the aqueous acid–base equilibrium [Hf(C2H4NO2)2(OH)2(H2O)] ⇌ H⁺ + [Hf(C2H4NO2)2(OH)3]⁻ (ligand, in any protonation state: glycinate) was studied in r2SCAN-D4/SMD//B3LYP-D4 with no outer waters and a literature proton hydration energy (remark: the same calculation in ωB97M-V/SMD missed its lab check; the method's mean absolute error on like measurements is 4.0 log units), where its pKa at 25 °C equals 5.8.